Computed values

crystal & case & functional & remark & result \\
\hline
SiMe2(NMe2)2 adsorbed on Si0.5Ge0.5(100), with OH on each dimer's Si and H on its Ge, on alternate sides of the row & adsorbed as the whole molecule, 0.82 per square nanometre & RPBE-D3//r²SCAN+rVV10 & not checked against measurements; one random arrangement of the alloy & adsorption energy, defined as E(adsorbate/surface) − E(surface) − E(free adsorbate) -0.88 eV \\
CH$_{2}$NH on the mixed aluminum/iridium-terminated IrAl (110) surface & - & optB88-vdW//rev-vdW-DF2 & the same calculation in rev-vdW-DF2 missed its lab check & energy of adsorption (negative = exothermic) -1.60 eV; energy of formation from CH$_{4}$(g), NH$_{3}$(g) and H$_{2}$(g) 0.75 eV \\